Simulation summary

- the transition state for diffusion of B into the Rh(100) surface, 1.7 B atoms/nm², between its most stable site up to 2.15 Å deep and that 2.15 to 4.3 Å deep: rev-vdW-DF2 largest shift in a host atom's position 1.17 Å, lattice distortion energy of the host 2.61 eV